{"formula": "a-HfO2 (6.7 OH/nm²)", "case": "reaction O-[C3H9Si]* + Ru(EtCp)2 → O-Ru(EtCp)* + [C3H9Si]EtCp (Ru(EtCp)2 = bis(ethylcyclopentadienyl)ruthenium) at a full inhibitor layer of (dimethylamino)trimethylsilane (bound by SiMe3(NMe2) + H* → SiC3H9* + C2H7N; 2.5 per nm²), less one molecule per cell,, cell footprint 1.19 nm²", "xc": "r²SCAN+rVV10", "remark": "an unconfirmed saddle; one patch of a glass that a learned potential made", "Si–C distance between the reacting atoms in the transition state [Å]": 2.17, "Ru–O distance between the reacting atoms in the transition state [Å]": 2.07, "Si–O distance between the reacting atoms in the transition state [Å]": 3.09, "d(Ru–C)_TS, shortest of 5 reacting pairs [Å]": 2.09, "largest of 5 reacting Ru–C interatomic distances at the saddle point [Å]": 3.19}